First-principles data

the (010) monoclinic Y₆C₂N surface (space group C2/m) (7.1 Å thick) was studied in BEEF-vdW, where its density of states within about 0.2 eV of the Fermi level equals 1.015 states/eV per atom.